Computed values

At the HSE06@PBE level, tetragonal TlInTe2 (space group I4/mcm) shows a calculated VBM–CBM gap of 1.04 eV. In the lab, it shows a band gap of 0.86 eV (indirect).